Computed values

We ran r2SCAN+U and HSE06 on PtNiF6 (space group P-31c) and found that its maximum polar-mode LO frequency ω_LO is 644 cm-1.